DFT results

According to PBE+D3(BJ), Zr₃S₄Se₂ (space group P3̄m1) has a ρ_calc of 4.566 g cm⁻³, a mean NN distance of 2.599 angstrom, an a of 3.665 angstrom, a c of 17.50 angstrom and a mean bond length between the Zr site and its 6 nearest neighbours of 2.600 angstrom.
According to DFT-PBEsol, Ga₄Pt₄YLa (space group P4mm) has a ρ_calc of 11.57 g cm⁻³, a mean NN distance of 2.623 angstrom, an a of 4.156 angstrom, a c of 10.69 angstrom and an average distance from the Ga site to the atoms in its nearest-neighbour shell of 2.522 angstrom.
At the DFT-PBE level, Al₃InSbAs₃ (space group R3m) shows a ρ_calc of 4.239 g cm⁻³, a mean NN distance of 2.533 angstrom, an a of 4.211 angstrom, a c of 82.99 angstrom and a mean bond length between the Sb site and its 4 nearest neighbours of 2.706 angstrom.
According to DFT-PBE, galena (PbS) (space group Fm-3m) (+4.5% uniaxial strain along [110]) has a ρ_calc of 7.206 g cm⁻³, a mean NN distance of 2.993 angstrom, a minimum first-shell distance around Pb of 2.993 angstrom, a d_max from Pb to its first coordination shell of 3.038 angstrom and an avg. transverse strain εT of -1.335 %. Experimentally, unstrained PbS (cubic, Fm-3m) has a density of 7500 kg/m³ (299 K).
At the DFT (r2SCAN) level, Al₆Rh₂NiRu₃ (space group Cmmm) shows a ρ_calc of 7.742 g cm⁻³, a mean NN distance of 2.551 angstrom, an a of 4.203 angstrom, a lattice constant b of 12.61 angstrom, a c of 5.906 angstrom and a mean bond length between the Rh site and its 14 nearest neighbours of 2.754 angstrom.
At the DFT (LDA) level, W₃V₂Zr (space group Cmmm) shows a ρ_calc of 13.56 g cm⁻³, a mean NN distance of 2.592 angstrom, an a of 3.092 angstrom, a lattice constant b of 4.494 angstrom, a c of 13.12 angstrom and a mean bond length between the Zr site and its 14 nearest neighbours of 3.001 angstrom.
According to DFT-PBE, ZrHfSr₂O₆ (space group P4/mcc) has a ρ_calc of 6.381 g cm⁻³, a mean NN distance of 2.201 angstrom, an a of 5.799 angstrom and a c of 8.372 angstrom.
At the DFT (r2SCAN) level, SnSe2 (space group I-42d) shows a ρ_calc of 4.723 g cm⁻³, a mean NN distance of 2.548 angstrom, an a of 6.083 angstrom, a c of 10.52 angstrom and a mean bond length between the Se site and its 2 nearest neighbours of 2.548 angstrom. As measured, SnSe2 (trigonal, P-3m1) has a density of 6.01 g/cm³.
According to DFT-PBE, Mo2W3N5 (space group P-6m2) has a ρ_calc of 13.09 g cm⁻³, a mean NN distance of 2.182 angstrom, an a of 2.870 angstrom, a c of 14.46 angstrom and a mean bond length between the Mo site and its 6 nearest neighbours of 2.212 angstrom.
According to DFT (LDA), Pd₃Sb (space group I4̄) has a ρ_calc of 11.27 g cm⁻³, a mean NN distance of 2.608 angstrom, an a of 10.16 angstrom, a c of 5.036 angstrom and a mean bond length between the Sb site and its 9 nearest neighbours of 2.640 angstrom.
According to DFT-PBE, GaInSe₃ (space group P6₃/mmc) has a ρ_calc of 5.403 g cm⁻³, a mean NN distance of 2.630 angstrom, an a of 4.255 angstrom, a c of 16.52 angstrom and an average distance from the Se site to the atoms in its nearest-neighbour shell of 2.712 angstrom.
According to rev-vdW-DF2, Sn4SSeTe2 (space group Pm) has a ρ_calc of 5.855 g cm⁻³, a mean NN distance of 2.923 angstrom, an a of 4.465 angstrom, a lattice constant b of 4.340 angstrom, a c of 12.31 angstrom and a conventional-cell β of 91.02 degrees.